DFT results

At the r²SCAN+rVV10 level, a surface Ru atom (bonded to 9 Ru, and to N of the adsorbate; 0.1 Å above the adsorbate-free surface's top heavy atom) beside intact adsorbed Zr(NEtMe)4 on bare Ru(0001) (coverage 0.63 per nm²) shows a shortest Ru–Ru bond of 2.65 Å, a maximum bond distance r_max(Ru–Ru) of 2.88 Å and a ruthenium–nitrogen bond distance to the adsorbate of 2.22 Å.